DFT results

With r2SCAN, we obtain for copper zinc silicon sulfide (Cu$_2$ZnSiS$_4$) (Pmn2$_1$, no. 31) a clamped-ion dielectric constant ε$_∞$ for polaron modeling of 6.69, a static relative permittivity ε$_s$ entering the polaron model of 8.8 and a mean longitudinal optical phonon energy ħω_LO of 40 meV.
With r2SCAN, we obtain for ZnAlBS4 (I-4) a clamped-ion dielectric constant ε$_∞$ for polaron modeling of 5.15, a static relative permittivity ε$_s$ entering the polaron model of 7.7 and a mean longitudinal optical phonon energy ħω_LO of 46 meV.